Computed values

[WC] antiperovskite Yb3PbO, point defect Sc_Yb, dopant: Sc, 16.7% (remark: doubtful: the average over energy may be far from the value at the Fermi level itself, and can even change the other way): density of states within about 0.4 eV of the Fermi level = 1.594 states/eV per atom
[HSE06] tetragonal HfPt6Ag (No. 123), point defect Pt_Ag⁰, 32 atoms/cell: density of states within about 0.4 eV of the Fermi level = 0.642 states/eV per atom
[r2SCAN+rVV10] hexagonal Ti5As3 (No. 193): density of states within about 0.4 eV of the Fermi level = 0.847 states/eV per atom
[optB88-vdW] Ti11Sb5 (C2): density of states within about 0.4 eV of the Fermi level = 1.113 states/eV per atom
[OFR2] tetragonal RuCu3S4 (No. 121), point defect Cu_Ru⁰, 32 atoms/cell: density of states within about 0.4 eV of the Fermi level = 0.592 states/eV per atom
[r2SCAN] orthorhombic SrPdCuAsSb (No. 67), point defect P_As, substitution level 1/6: density of states within about 0.4 eV of the Fermi level = 0.424 states/eV per atom
[HSE06] tetragonal LaFeCoB2 (No. 119), point defect v_Fe⁰, 25 atoms/cell: density of states within about 0.4 eV of the Fermi level = 0.356 states/eV per atom
[HSE06] trigonal Mg3RhAl3Si2 (No. 157), point defect Mg_Al⁰, 54 atoms/cell: density of states within about 0.4 eV of the Fermi level = 0.290 states/eV per atom